## GeSb2Te4 (R-3m), neutral Ge vacancy, 28-atom cell
DFT (PBEsol) results
DOS near EF (about ±0.4 eV): 0.447 states/eV per atom